Si(111):H (1 H per top Si) + 2.6 HF/nm², recoil ejection of SiF3 from the surface, kick along the outward normal to the group SiF3 as a whole, which has 1 Si-Si bond to the surface and whose Si lies 0.65 Å below the highest atom, 1.15 nm² cell at 0 K, one trajectory after a recoil of 5.535 eV / r2SCAN molecular dynamics / greatest force pulling the SiF3 back 2.31 eV/Å / rise of the SiF3 at the greatest force 1.02 Å / angle of its flight from the normal (as the SiF3 comes clear) 9 degrees / kinetic energy of its lateral motion (as the SiF3 comes clear) 0.02 eV / kinetic energy of its rotation and vibration (as the SiF3 comes clear) 0.05 eV / kinetic energy of the slab (as the SiF3 comes clear) 0.38 eV